Computed values

| crystal | space group | system | method | result |
|---|---|---|---|---|
| monoclinic Sc$_{5}$O$_{7}$ | C2/m, #12 | (010) surface plane, Sc$_{5}$O$_{7}$-terminated, with Sc$_{5}$O$_{7}$ beneath | r2SCAN | tensile surface stress averaged over directions -0.1 N/m |
| orthorhombic thallium chloride (TlCl) | Cmcm, #63 | - | r2SCAN+rVV10 | layer thickness between outermost nuclei 3.46 Å; layer spacing in the crystal 5.94 Å; shortest contact between layers 3.56 Å |